Calculated properties

Within r2SCAN+U, delafossite FeAgO2 in R-3m is found to have a net moment per magnetic atom from an unconstrained noncollinear calculation of 0.00 μ_B.